| compound | symmetry | case | functional | remark | result |
|---|---|---|---|---|---|
| (110)-oriented silicon terminated with one hydrogen per topmost surface atom | - | reaction Si-H* + SiH3Cl → Si-SiH2Cl* + H2, simulation cell cross-section 1.25 nm² | r2SCAN+rVV10 | - | length of the new Si-Si bond in the product 2.36 Å |
| amorphous In-Ga-Zn-O (In:Ga:Zn = 5:1:6) | - | H atom (neighbours Zn at 1.71 Å (which has 3 O), Zn at 1.85 Å (3 O), Zn at 1.96 Å (4 O); nearest O at 2.57 and 2.59 Å; H at 1.96 Å) at an O vacancy holding two H (charge +1; as two H on metals; the missing O was bonded to 4 Zn; nearest metals Zn at 1.8 Å, Zn at 1.9 Å, Zn at 1.9 Å, Zn at 2.1 Å and Ga at 3.5 Å) | HSE06 on r2SCAN geometries | a learned potential made the glass; the structure isn't a minimum in HSE06; this form is never the stable one in HSE06 | l = 0 component of the spin population in the atom's PAW augmentation sphere 0.111 electrons |
| pyrrole adsorbed on amorphous HfO2 with 6.7 OH per nm² | - | undissociated, 0.84 molecules/nm² | r2SCAN+rVV10 | not checked against measurements; one small patch, and a learned potential made the glass | E<sub>ads</sub> (negative for stable adsorption) -0.88 eV |
| amorphous In-Ga-Zn-O (In:Ga:Zn = 3:1:2) | - | O atom (bonded to 3 In and 1 Zn; 2.93 Å from the defect) at an O vacancy holding one H (charge -1; as H on metal; the missing O was bonded to 2 In and 2 Zn; nearest metals In at 1.3 Å, In at 1.7 Å, In at 2.8 Å, Zn at 3.8 Å and Ga at 3.8 Å) | LAK on r2SCAN geometries | such values missed their lab check; a learned potential made the glass; metals trap two of the electrons, and in HSE06 such forms are almost never as stable as charge +1 | ¹⁷O quadrupole coupling C_Q (eQV_zz/h) 0.97 MHz |
| magnesium oxide | - | interstitial P, net charge +3 per defect, number density 1 x 10^20/cm^3, scattering by free charge carriers excluded | r2SCAN + T-matrix and Boltzmann transport | this method missed its lab check on dopants that give free carriers; the defect's scattering is probably a little low | κ<sub>lat</sub> at 300 K with boundary scattering (L = 20 nm) 12.8 W/(m K); κ<sub>lat</sub> at 300 K with boundary scattering (L = 100 nm) 17.9 W/(m K); κ<sub>lat</sub> at 300 K with boundary scattering (L = 1000 nm) 23.4 W/(m K) |
| dissociative ionization of gas-phase GeH(NH<sub>2</sub>)<sub>2</sub> by electron impact to give Ge(NH<sub>2</sub>)<sub>2</sub>⁺ + H + 2e⁻ | - | - | B2GP-PLYP-D3(BJ)//ωB97X-D3(BJ) | not checked against measurements | thermodynamic threshold (T = 0 K) 9.76 eV |
| zinc telluride | - | interstitial Co | DD-RSH-CAM | - | d<sub>min</sub>(Co–Te), q = +2 2.59 Å; d<sub>min</sub>(Co–Zn), q = +1 2.74 Å; d<sub>min</sub>(Co–Zn), q = 0 2.62 Å; d<sub>min</sub>(Co–Zn), q = -1 2.48 Å |
| bare C54-TiSi2(001) | - | reaction Hf(NO3)4 → HfN3O10* + NO2* (in which further bonds part too), 1.57 nm² cell, gas at 10 Pa | transition-state theory on r2SCAN+rVV10 | this method missed its lab check on sticking probabilities; a lower, reacted state exists; an upper limit; no saddle was found; the slab has a lower form | log10 of the reaction probability per impingement at T = 250 °C 0.0 |
| the coincidence interface of Rh(111) with two sheets of graphene | - | matched at 13:16 surface cells, rotated by 13.9°, graphene strained by -1.6% and -1.6% | rev-vdW-DF2 | the same calculation in r2SCAN missed its lab check; an idealized interface | work of adhesion 0.44 J m-2 |
| Sn-substituted wurtzite Zn<sub>0.67</sub>Mg<sub>0.33</sub>O (cation-site fraction 2.08%) with compensating cation vacancies (cation-site fraction 2.08%) | - | no applied stress, one quasirandom Zn<sub>30</sub>Mg<sub>16</sub>SnO<sub>48</sub> supercell, single-domain homogeneous reversal by way of the h-BN-type structure | HSE06 on r2SCAN+rVV10 geometries | - | calculated band gap (at the transition state) 3.4 eV |
| 3C-SiC | F-43m | B on Si's site next to N on C's site, in its lowest form at each charge | DFT-HSE06 | not checked against measurements | P<sub>min</sub> (q = 0), lowest principal value of the elastic dipole tensor P<sub>ij</sub> (P > 0 for expansion) -15.2 eV; intermediate principal elastic dipole component, charge 0 (sign convention: positive = expansive) -15.2 eV; largest principal value of the elastic dipole tensor in charge state 0 (positive for lattice expansion) -0.5 eV |
| formation of MoO(NH)Cl<sub>2</sub>* and HCl* from MoO(NH)Cl<sub>3</sub>* and H* on the (001) facet of β-Mo<sub>2</sub>N terminated by both molybdenum and nitrogen | - | - | harmonic transition-state theory on optB88-vdW//rev-vdW-DF2 | the same calculation in rev-vdW-DF2 missed its lab check on barriers; a much lower path may exist; only an estimate, as no saddle converged | lg(k<sub>f</sub>/s⁻¹) at 200 °C, site-normalised, unit coverages -5.7; lg(k<sub>f</sub>/s⁻¹) at 300 °C, site-normalised, unit coverages -2.3; lg(k<sub>f</sub>/s⁻¹) at 400 °C, site-normalised, unit coverages 0.1 |
| amorphous indium zinc oxide with an atomic In:Zn ratio of 1:2 | - | In atom (bonded to 5 O at 2.04 to 2.26 Å), pristine structure from quench run 1 | r2SCAN with semicore states | such values missed their lab check, which had only other elements; a learned potential made the glass | ¹¹⁵In C_Q -263 MHz |
| orthorhombic Hf<sub>0.5</sub>Zr<sub>0.5</sub>O<sub>2</sub> sandwiched between two TiN(111) electrodes | - | Ti atom (bonded to 3 N at 2.05 to 2.10 Å, 2 O at 2.27 to 2.32 Å and 1 Zr at 3.53 Å; in the electrode's outer plane that the polarization points towards) in a stack | LAK ΔSCF on r2SCAN geometries | atoms' shifts narrowly missed their lab check; one small model of the interface; the stack's own moments are left out | XPS binding energy of Ti 2p3/2 with respect to the Fermi level, calibrated to a single experimental line 454.48 eV; relative Ti 2p binding energy (mean line inside the electrode set to zero) -0.51 eV |
| gaseous CHFBr2⁺ | - | doublet, rearranged, cation of: dibromofluoromethane | ωB97X-D3(BJ) | - | net atomic charge of carbon in the Hirshfeld scheme 0.12 e; net atomic charge of hydrogen in the Hirshfeld scheme 0.12 e; net atomic charge of fluorine in the Hirshfeld scheme 0.01 e; Hirshfeld charge per Br atom 0.38 e; Hirshfeld N<sub>α</sub> − N<sub>β</sub> for the C atom 0.02; Hirshfeld N<sub>α</sub> − N<sub>β</sub> for the H atom 0.00 |
| PtAl | P213 | free-standing 0.34 nm thick (110) film, 6 atomic layers, both faces Al-terminated and cut 0.65 Å above the next Al/Pt layer, 300 K, current along [001] | DFT-r2SCAN | not checked against measurements | ballistic conductance per unit width at E − E<sub>F</sub> = -0.2 eV 4.44 G₀/nm; ballistic conductance per unit width at E − E<sub>F</sub> = -0.1 eV 4.48 G₀/nm; ballistic conductance per unit width at E − E<sub>F</sub> = +0.1 eV 4.86 G₀/nm; ballistic conductance per unit width at E − E<sub>F</sub> = +0.2 eV 4.33 G₀/nm |
| amorphous Ga-Zn oxide (Ga:Zn = 1:2) | - | O atom (bonded to 2 Ga and 1 Zn; 2.88 Å from the defect) at interstitial H (charge -1; as a hydroxyl; nearest metals Zn at 2.4 Å, Ga at 2.5 Å, Zn at 2.5 Å, Zn at 2.5 Å and Ga at 3.0 Å) | DFT-r2SCAN | such values missed their lab check; a learned potential made the glass; metals trap two of the electrons, and in HSE06 such forms are almost never as stable as charge +1 | ¹⁷O quadrupole coupling C_Q (eQV_zz/h) 5.10 MHz; electric field gradient asymmetry parameter 0.80 |
| SiF* → F* + Si* on the Si-terminated (10-12) surface of TaSi<sub>2</sub> | - | - | RPBE//rev-vdW-DF2 | not checked against measurements | ΔE<sub>r</sub> (each adsorbed species calculated separately) 0.13 eV |
| bare Ru(0001) | - | full inhibitor layer of hexanethiol (bound by HexSH → C6H13S* + ½ H2), 1.57 nm² cell, 5.7 molecules per nm² | rev-vdW-DF2//r2SCAN+rVV10 | r2SCAN+rVV10 missed its lab check on layers' densities and losses | average energy change of the reaction per molecule -2.39 eV; reaction energy of re-inserting the least stable molecule into the layer -2.22 eV |
| Si(OH)<sub>3</sub>-N(SiH<sub>3</sub>)<sub>2</sub> + H<sub>3</sub>O⁺ acid hydrolysis reaction in water (Si–N cleavage, silicon nitride cluster model) | - | 3 additional explicit water molecules, 1 M etchant, associative mechanism | ωB97M-V/C-PCM//B3LYP-D4 | this method missed its lab check; the change with temperature is unreliable; ωB97M-V's Si-N barriers are far below those from measured etch rates | log10 of the pseudo-first-order Eyring rate constant per bond in s⁻¹ at 80 °C and 1 mol/L etchant 2.9; log10 of the pseudo-first-order Eyring rate constant per bond in s⁻¹ at 160 °C and 1 mol/L etchant 2.8 |
| an O vacancy in amorphous In-Ga-Zn oxide (In:Ga:Zn = 3:1:1) | - | 168-atom sample no. 5, Fermi level at the conduction band minimum, against ½O2 | DD-PBE0 | a learned potential made the glass; not checked against measurements | formation energy of the most favorable site in the +2 charge state 2.87 eV; formation energy of the most favorable site in the 0 charge state 2.41 eV |
| Ga vacancy near the a-HfO<sub>2</sub>/a-InGa<sub>3</sub>Zn<sub>2</sub>O<sub>8</sub> heterojunction | - | d<sub>int</sub> = 3.0 Å (in a-InGa<sub>3</sub>Zn<sub>2</sub>O<sub>8</sub>, from interface #1) | DFT-HSE06 | one site in one model; a metastable level; the glass itself may hold the carrier; includes a wider rearrangement of the stack; this method missed its lab check | thermodynamic charge-state transition energy (0/-1) measured from the valence band top of amorphous InGa<sub>3</sub>Zn<sub>2</sub>O<sub>8</sub> 2.39 eV; thermodynamic charge-state transition energy (-1/-3) measured from the valence band top of amorphous InGa<sub>3</sub>Zn<sub>2</sub>O<sub>8</sub> 2.10 eV |
| amorphous In-Ga-Zn oxide (In:Ga:Zn = 1:1:2) | - | Zn atom (neighbours O at 1.93, 1.94, 1.96 and 2.11 Å; nearest metal Ga at 2.89 Å), defect-free, quenched sample 4 | DFT-r2SCAN | not checked against measurements; a learned potential made the glass | initial-state Zn 1s core-level binding energy shift relative to the Zn average in the defect-free film -0.35 eV |
| amorphous SiO2 with 4.1 OH per nm² | - | (cyclopentadienyl)tris(dimethylamido)hafnium adsorbed on a full inhibitor layer of pivalic acid (bound by tBuCOOH + OH* → C5H9O2* + H2O; 2.8 per nm²), 1.45 nm² cell | optB88-vdW//r2SCAN+rVV10 | not checked against measurements; one patch of a glass that a learned potential made; the slab has a lower form | molecular adsorption energy (negative if bound) -1.27 eV |
| clean Si(001)-(2×1) with a single substitutional As in the top layer, at the nearest equivalent site not directly bonded to the reaction site | - | reaction PH3(g) → PH2* + H* (dissociative adsorption) at the two atoms of one dimer (bare Si and bare Si), periodic surface cell, 2.36 nm² | r2SCAN+rVV10 | - | new P-Si bond length in the product 2.27 Å; new H-Si bond length in the product 1.49 Å |
| N vacancy near the interface of Si<sub>3</sub>N<sub>4</sub> on the polar faces of Al<sub>0.25</sub>Ga<sub>0.75</sub>N | - | amorphous Si<sub>3</sub>N<sub>4</sub> on Al<sub>0.25</sub>Ga<sub>0.75</sub>N(000-1) (N face), interface no. 2, 1.8 Å from the interface into the Si<sub>3</sub>N<sub>4</sub>, site with 3 Si nearest neighbours | HISS | one site in one model; the same calculation in HSE06 missed its lab check | +3/+2 CTL relative to the Al<sub>0.25</sub>Ga<sub>0.75</sub>N VBM 1.54 eV; +2/+1 CTL relative to the Al<sub>0.25</sub>Ga<sub>0.75</sub>N VBM 2.44 eV; +1/-1 CTL relative to the Al<sub>0.25</sub>Ga<sub>0.75</sub>N VBM 2.79 eV |
| AlMe2(OiPr) adsorbed on β-Si3N4(0001) with 6.0 F and 6.0 NH per nm² | - | coverage 0.67 per nm², reacted: split into AlC4H10OF (with F from the surface, on F) and CH3 (on Si), 1 Al-C bond opened | rev-vdW-DF2//r2SCAN+rVV10 | not checked against measurements; counts from the monomer, though the vapour can be largely dimers; other products may be lower | adsorption energy with surface reaction, referenced to the gas-phase molecule (exothermic negative) -1.21 eV |
| O vacancy with 2 added H atoms near the amorphous Al<sub>2</sub>O<sub>3</sub>/amorphous InGaZnO<sub>4</sub> interface | - | d<sub>int</sub> = 2.0 Å (in a-Al<sub>2</sub>O<sub>3</sub>, from interface #1) | DFT-r2SCAN | one site in one model; one charge is only metastable; the passivant doesn't stay bonded at the defect; includes a wider rearrangement of the stack; an unsure charge correction; its depth differs with its charge; the same calculation in HSE06 missed its lab check | thermodynamic charge-state transition energy (+4/+2) measured from the valence band top of amorphous InGaZnO<sub>4</sub> 1.69 eV |
| electron-impact fragmentation of CoCl<sub>2</sub>(OH<sub>2</sub>) gas into the cation CoCl(OH<sub>2</sub>)⁺ and the atomic anion Cl⁻ | - | - | PBE0-D3(BJ)//ωB97X-D3(BJ) | not checked against measurements | thermodynamic threshold (T = 0 K) 7.73 eV |
| amorphous In-Ga-Zn-O (In:Ga:Zn = 1:3:6) | - | O atom (bonded to 4 Zn; 3.56 Å from the defect) at an O vacancy (charge +2; the missing O was bonded to 1 Ga and 3 Zn; nearest metals Zn at 2.1 Å, Ga at 2.3 Å, Zn at 2.5 Å, Zn at 2.6 Å and Zn at 3.1 Å) | LAK on r2SCAN geometries | such values missed their lab check; a learned potential made the glass; includes a lasting rearrangement of the glass | ¹⁷O quadrupole coupling C_Q (eQV_zz/h) 2.13 MHz |
| the reaction Ni(PF3)4(g) + SiH3N(CH3)2(g) → NiSi(s) + 4 PF3(g) + CH3NCH2(g) + 2 H2(g) | - | - | RPBE//rev-vdW-DF2 | this method missed its lab check, putting depositions too far uphill | ΔE<sub>el</sub> for the reaction 1.71 eV; thermodynamic driving force as ΔG of reaction at 200 °C, each gas at 1 bar -2.17 eV; thermodynamic driving force as ΔG of reaction at 300 °C, each gas at 1 bar -2.87 eV; thermodynamic driving force as ΔG of reaction at 400 °C, each gas at 1 bar -3.56 eV |
| second transition state in the aqueous cleavage of the Zr-O bond of Zr(OH)3-OSi(OH)3 (a cluster model of a silicate of Zr) by F⁻ | - | 3 further explicit waters, etchant at 1 mol/L, a path on which the metal first binds the new group; at this point: 2 H transfers | B3LYP-D4/C-PCM | - | Zr–O distance to the leaving group 2.280 Å; modulus of the imaginary frequency ω<sub>i</sub> 949 cm^-1 |